Q: What does DFT (PBEsol) give for the band of the antisymmetric deformation of CH3 bonded to two Rh (the lower in wavenumber of 2 such; one mode per cell) at the reacting site after the step AlMe3 → AlMe2* + Me* on clean (111) surface of rhodium (1.0 nm² surface cell) (remark: not checked against measurements; the product may have lower forms)?
A: The integrated IR absorption intensity per cell, polarised along the surface normal is 0.2 km/mol.

Task: estimate the HSE06 on r²SCAN geometries result for an O atom (neighbours Ga at 1.97 Å (which has 6 O), In at 2.06 Å (5 O), In at 2.22 Å (6 O), Ga at 2.30 Å (5 O); 2.05 Å from the defect) at an O vacancy (charge +2; the missing O was bonded to 2 In and 1 Ga; nearest metals In at 2.2 Å, In at 2.2 Å, Ga at 2.9 Å, In at 3.1 Å and Ga at 3.2 Å) in amorphous In-Ga-O with In:Ga = 2:1 (remark: such values missed their lab check; a learned potential made the glass).
Answer: oxygen-17 quadrupolar coupling C_Q 3.05 MHz and asymmetry parameter η of the electric field gradient tensor 0.66

Q: What does harmonic transition-state theory on RPBE//rev-vdW-DF2 give for the reaction Cu(dmap)2* → Cu(dmap)* + dmap* on Al-terminated θ-CuAl2(001) precovered with 2.7 C2H5 per nm² (1.83 nm² cell, dmap: 1-dimethylamino-2-propoxide) (remark: the saddle has no imaginary mode on a rigid slab; the surface itself rearranges; may be too fast, as any rise to the separated fragments isn't counted)?
A: The log10(reaction probability per collision from the gas) at 300 °C, site blocking by the layer ignored is 0.0.

Task: estimate the r²SCAN+rVV10 result for the etch step (*Si)(*SiF)SiF2 + F2(g) → (*Si)SiF3 + *SiF2 (F2 breaking the Si-Si chain bond; once the site has reacted with 1 F2) on F-Si(110) surface with each top Si atom singly terminated (cell area 1.25 nm²) (remark: not checked against measurements; a ligand bridges two atoms, which the equation doesn't show; the molecule's second half may instead land elsewhere or escape).
Answer: product energy relative to the separated reactants -7.20 eV

Q: What does HSE06 on r²SCAN geometries give for an H atom (neighbours Zn at 1.71 Å (which has 3 O), Zn at 1.77 Å (3 O); nearest O at 2.50 and 2.92 Å) at an O vacancy holding two H (charge 0; as two H on metals; the missing O was bonded to 1 Ga and 2 Zn; nearest metals Ga at 1.8 Å, Zn at 2.0 Å, Zn at 2.1 Å, Zn at 2.8 Å and Zn at 3.7 Å) in amorphous Ga-Zn oxide (Ga:Zn = 1:1) (remark: such values missed their lab check, which had only other elements; a learned potential made the glass)?
A: The ²H quadrupole coupling constant C_Q is -0.038 MHz and the asymmetry parameter η of the electric field gradient tensor is 0.84.

Q: What does hybrid DFT (HSE06) give for B on Ga's site next to interstitial Ga in wurtzite GaN (P63mc) (charge 0, spin 1/2, about Cs symmetry, nucleus: B with 1 N at 1.32 Å and 2 Ga at 2.00 to 2.02 Å, part of the defect, 1.32 Å from the atom with the most spin) (remark: in a test radical the isotropic part was over 25% off the all-electron value)?
A: The a_iso(¹¹B) is -25.8 MHz and the ¹¹B anisotropic hyperfine constant b (A∥ = a + 2b) is 17.0 MHz.

Q: What does HSE06 on r²SCAN geometries give for a Zn atom (bonded to 4 O at 1.91 to 2.02 Å) in a-InGaZnO (In:Ga:Zn = 5:1:3) (sample 5, generated by quenching, no defect introduced) (remark: such values missed their lab check; a learned potential made the glass)?
A: The ⁶⁷Zn quadrupole coupling constant (C_Q) is 10.4 MHz.

Task: estimate the hybrid DFT (HSE06) result for C on O's site near the interface of amorphous Al2O3 on bixbyite In2O3(001) (2.5 Å into the bixbyite In2O3 from interface 1) (remark: one site in one model; a metastable level; the defect moves or rebonds away from this site; includes a wider rearrangement of the stack; an unsure charge correction; this method missed its lab check).
Answer: ε(+6/+4) relative to the valence band maximum of bixbyite In₂O₃ 2.27 eV

Task: estimate the RPBE//r²SCAN+rVV10 result for the removal of one surface atom as Zr(g) on S/ZrN(100) with 7.2 S atoms nm⁻² adsorbed on the originally clean surface (0.84 nm² supercell) (remark: not checked against measurements; a rebuilt layer, which a real surface needn't reach; an upper bound; the slab may be too thin).
Answer: minimum removal energy over the sites sampled, any ligands coming from the surface 9.51 eV

Q: What does ωB97X-D3(BJ) give for the pre-reaction complex of the gas-phase protolysis CuI + H₂O₂ → Cu(OOH) + HI (multiplicity: singlet)?
A: The entropy with respect to the infinitely separated reactants (298 K, 1 bar) is -129.0 J/(mol K) and the Hirshfeld partial charge summed over the first reactant's atoms is -0.19 e.

Q: What does DFT (r2SCAN) give for AlN with dual cation substitution by Ca (16.7%) and Ge (16.7%) in the layered-hexagonal (h-BN-type) phase, layers held planar (0 GPa, Al₃₂Ca₈Ge₈N₄₈ quasirandom supercell, single configuration) (remark: not checked against measurements)?
A: The E − Ewz is 309.5 meV per formula unit.

Task: estimate the hybrid DFT (HSE06) result for substitutional Cd on the Al site in MgAl₂O₄ spinel (Δμi = 0 for all elements, relative to the elemental phases) (remark: a lower state may be missing; not checked against measurements).
Answer: defect formation energy E^f for a mid-gap Fermi level 6.46 eV, favored charge state for the Fermi level at the gap center -1 e, E_form at the VBM (q = +1) 7.46 eV, E_form at the VBM (q = 0) 8.46 eV and E_form at the VBM (q = -1) 10.05 eV